Simulation summary

formula & symmetry & system & functional & remark & result \\
\hline
EtOH adsorbed on bare CoSi2(111), ending in a Si-Co-Si trilayer & - & molecular adsorption, coverage 0.91 nm⁻² & r2SCAN+rVV10 & - & E$_{def}$,surf 0.05 eV; E$_{def}$(adsorbate) 0.12 eV; adsorbate-slab interaction energy, excluding deformation energies -1.05 eV; E$_c$^nl contribution to E$_{ads}$ -0.27 eV \\
NiSbSe & P213 & r2SCAN structure & DFT-r2SCAN & - & v$_F$ (Fermi-surface average) 3.96 ×10⁵ m/s \\
rebonded SB steps on clean Si(001)-(2×1) & - & reaction BH3(g) → BH2* + H* (dissociative adsorption) at the two atoms of the upper terrace's last dimer (bare Si and bare Si), in-plane supercell area 4.73 nm² & rev-vdW-DF2//r2SCAN+rVV10 & r2SCAN+rVV10 missed its lab check on barriers; the steps were kept buckled, though a level form with spins is lower in some methods & barrier height referenced to the adsorbed state 0.09 eV; energy of the transition state above the separated reactants -1.81 eV; reverse activation energy 0.03 eV \\
gaseous Sn(vinyl) & - & name: vinyltin & B2GP-PLYP-D3(BJ)//ωB97X-D3(BJ) & not checked against measurements & ionization energy without geometry relaxation 6.71 eV; adiabatic IP 6.68 eV; E(neutral) − E(anion) with both at the neutral equilibrium geometry 0.93 eV; adiabatic electron affinity (EA_a) 0.98 eV; vertical detachment energy (VDE) of the anion 1.00 eV \\
reaction Sc(CH3CH(CH2)CH3)Cp2* → ScCp2* + CH3CH(CH2)CH3* on Al/Sc-terminated Al3Sc(111) & - & - & harmonic transition-state theory on optB88-vdW//rev-vdW-DF2 & the same calculation in rev-vdW-DF2 missed its lab check on barriers & log10 of the reverse rate coefficient in s⁻¹ per surface site at 300 °C, for unit coverages of the reacting species 6.4 \\
SnF4(001) & - & ligand transfer F* + BCl3 → Cl* + BFCl2, which hands Cl to a top Sn atom (originally bonded to 6 F), 1.65 nm² cell & rev-vdW-DF2//r2SCAN+rVV10 & not checked against measurements & adsorption energy before reaction (negative if bound) -0.21 eV; ΔE$_{rxn}$ (separated reactants → separated products) -0.88 eV; reaction energy to the adsorbed products, referenced to the separated reactants, excluding desorption -1.11 eV; energy change on desorption of the gaseous product 0.23 eV \\
hexagonal silicon carbide & P6$_3$mc, #186 & substitutional Se on the Si site at the (4,4) quadruple Shockley stacking fault on the (0001) plane, 4H polytype, Zhdanov stacking sequence running towards the silicon face, in the 0 charge state & PBEsol on rescaled r2SCAN geometries (VASP) & not checked against measurements; a lower structure may be missing & segregation energy E$_{seg}$ from a cubic site in the bulk to the site nearest the stacking-fault plane (negative values indicate attraction) 0.277 eV; ΔE$_{seg}$ (most stable site near the fault vs. bulk cubic site, < 0 if bound) -0.038 eV \\
an N vacancy near the interface of Si3N4 on the polar faces of GaN & - & 5.3 Å into the amorphous Si3N4 from interface 2, the N face, (000-1), of GaN against Si3N4, at a site bonded to 3 Si & HISS & one site in one model; a metastable level in HSE06; includes a wider rearrangement of the stack; the defect moves or rebonds away from this site; the same calculation in HSE06 missed its lab check & Fermi level position above the GaN VBM where the stable charge state changes between +2 and +1 1.44 eV \\
gas-phase reaction BHF2 → BF2 + H & - & - & ωB97M(2)//PBE0-D3(BJ) & not checked against measurements & enthalpy of bond dissociation at 298 K 454.3 kJ/mol \\
MoBr$_4$ on a tetragonal MoSi$_2$(110) surface terminated by both Mo and Si atoms & - & - & RPBE//rev-vdW-DF2 & the same calculation in rev-vdW-DF2 missed its lab check on binding energies & harmonic free energy of adsorption at 10 Pa and 200 °C -1.87 eV; harmonic free energy of adsorption at 10 Pa and 300 °C -1.57 eV; harmonic free energy of adsorption at 10 Pa and 400 °C -1.28 eV \\
amorphous form of InGaZnO$_4$ & - & O atom (bonded to 1 In, 2 Ga and 2 Zn at 1.95 to 2.52 Å), quenched structure 6, no defects & DFT-r2SCAN & such values missed their lab check; a learned potential made the glass & ¹⁷O quadrupole coupling constant (C_Q) 1.46 MHz; electric field gradient asymmetry parameter 0.61 \\
L12 LaTl3 & Pm-3m & r2SCAN structure & DFT-PBEsol & - & ρ₀ × λ, isotropic constant electron mean free path 13.2 ×10⁻¹⁶ Ω m² \\
amorphous 2:1:1 indium-gallium-zinc oxide & - & Ga atom (bonded to 4 O; 2.24 Å from the defect) at an O vacancy holding one H (charge +1; as H on metal; the missing O was bonded to 1 In, 1 Ga and 2 Zn; nearest metals In at 1.9 Å, Zn at 2.0 Å, Zn at 2.1 Å, Ga at 2.2 Å and Ga at 3.6 Å) & DFT-r2SCAN & such values missed their lab check; a learned potential made the glass & ⁷¹Ga quadrupolar coupling constant C_Q -14.7 MHz; electric field gradient asymmetry parameter 0.81 \\
amorphous Al2O3 with 7.2 OH per nm² & - & GeCl4 adsorbed, 1.11 nm² cell, gas at 10 Pa & transition-state theory on rev-vdW-DF2//r2SCAN+rVV10 & not checked against measurements; includes a surface proton's move; one patch of a glass that a learned potential made; the slab has a lower form & log10 of the equilibrium site occupancy (fraction of sites) by the intact molecule at 250 °C, neglecting reactions -7.4 \\
the reaction CH* → C* + H* on Al-terminated RuAl(100) & - & - & harmonic transition-state theory on r2SCAN+rVV10//rev-vdW-DF2 & the same calculation in rev-vdW-DF2 missed its lab check on barriers; the barrier may be too low, as DFT didn't follow the whole path & log₁₀ of the forward rate constant k$_f$ (s⁻¹) at 200 °C -1.7; log₁₀ of the forward rate constant k$_f$ (s⁻¹) at 300 °C 0.9; log₁₀ of the forward rate constant k$_f$ (s⁻¹) at 400 °C 2.7; log10 of the reverse rate coefficient in s⁻¹ per surface site at 300 °C, for unit coverages of the reacting species 7.3 \\
InAs (F-43m) with Te replacing 1.56% of the As atoms (2.8×10²⁰ cm⁻³) & - & neutral dopants in a periodic supercell, lattice constants fixed at the undoped r2SCAN+rVV10 values, without SOC & LAK on r2SCAN geometries & not checked against measurements & calculated intrinsic band gap of the host material 0.589 eV \\
hexagonal pentatitanium trisilicide (10$\bar{1}$0) & P6$_3$/mcm, #193 & outer planes as cut: Ti2Si2/Ti2/Ti2/Si2 at depths of 0.0/1.6/2.2/2.5 Å & RPBE//rev-vdW-DF2 & not checked against measurements & specific surface energy (at mid-range chemical potentials) 2.00 J/m2 \\
amorphous 5:1:3 indium-gallium-zinc oxide & - & O atom (bonded to 2 In and 2 Zn at 1.90 to 2.19 Å), quenched structure 1, no defects & r2SCAN with semicore states & such values missed their lab check; a learned potential made the glass & ¹⁷O quadrupole coupling constant (C_Q) 1.38 MHz \\
gas-phase dissociative ionization e⁻ + GeCl3(NHtBu) → GeCl3⁺ + NHtBu + 2 e⁻ & - & - & r2SCAN-D4//ωB97X-D3(BJ) & not checked against measurements & thermochemical reaction threshold ΔE(0 K) 11.67 eV \\
tetragonal rutile tin dioxide & - & O vacancy (VO), most stable configuration of each charge state & DFT-HSE06 & the supercell may bias an open shell's anisotropy; not checked against measurements & E$_f$(strained) − E$_f$(unstrained) for q = +1 at E$_F$ = E$_{VBM}$, hydrostatic ΔV/V$_0$ = -1.5% 25 meV; E$_f$(strained) − E$_f$(unstrained) for q = +1 at E$_F$ = E$_{VBM}$, hydrostatic ΔV/V$_0$ = +1.5% -42 meV; ΔE$_{form}$ (+2% biaxial strain, (001) plane, q = +1, E$_F$ at VBM) -87 meV; formation energy relative to the unstrained crystal at -1% strain under [100] uniaxial stress, charge +1, Fermi energy at the valence band edge -1 meV; formation energy relative to the unstrained crystal at +1% strain under [100] uniaxial stress, charge +1, Fermi energy at the valence band edge -8 meV \\
(111)-oriented TiN with O on every N site of the next growth layer and H attached to one of every three such O atoms & - & F atom (bonded to Ti of the surface; one of 2 alike) of reacted F2 (split into 2 × F (on Ti)), 1.08 nm⁻² coverage & r2SCAN ΔSCF on r2SCAN+rVV10 geometries & its lab check passed, but had no case like this; an idealized termination; other products may be lower & E$_B$(F 1s) (E$_F$ = 0, calibrated to one experimental line) 684.76 eV \\
substitution of NH$_2$OH for H$_2$O in aqueous [Ru(H$_2$O)$_6$]²⁺ to form [Ru(NH$_2$OH)(H$_2$O)$_5$]²⁺ & - & ligand, in any protonation state: hydroxylamine & r2SCAN-D4/SMD//B3LYP-D4 with no outer waters & the same calculation in ωB97M-V/SMD missed its lab check; the method's mean absolute error on like measurements is 8.8 log units & common logarithm of the equilibrium binding constant at 25 °C 11.9 \\
tBuNH2 adsorbed on hydroxylated anatase TiO2(001), with 4.7 terminal OH per nm² & - & coverage 0.78 per nm², intact & r2SCAN+rVV10 & the real surface's reconstruction is left out; at best metastable, as a reacted form is lower in r2SCAN+rVV10 & Q$_{Bader}$(adsorbate), net 0.15 e; adsorption-induced vacuum level shift -0.68 eV \\
methylated amorphous SiO$_2$ with 2.8 Si-CH$_3$/nm² and 1.4 OH/nm² (model of SiOCH) & - & (tert-butyl)(dimethylamino)dimethylsilane adsorbed, in-plane cell area 1.45 nm² & r2SCAN+rVV10 & one patch of a glass that a learned potential made; the slab may have a lower form & change in the cell's dipole moment on adsorption (positive if its positive end points outward) 0.37 e Å; ZPE correction to the adsorption energy 0.06 eV; ΔS$_{ads}$^harm at 250 °C, 1 bar -212 J/(mol K) \\